Simulation summary

[r2SCAN+rVV10] antipolar orthorhombic (Pbca) HfO2, clamped to the polar phase's (001) plane at +3% biaxial strain, in its own lowest orientation: mean Bader charge of Hf = 2.73 e, mean Bader charge of O = -1.37 e